## (110)-oriented silver(I) chloride surface [#136], film 12.5 angstroms in thickness
DFT (PBEsol) results
remark: doubtful: the cells may differ in a second way, such as a distortion that only some of them made, so their differences needn't come from the stated change
surface energy: 0.12 J/m²

## (001)-oriented BaPt<sub>4</sub>Si<sub>4</sub> surface [#87], film 6.9 angstroms in thickness
r2SCAN meta-GGA results
surface energy: 1.13 J/m²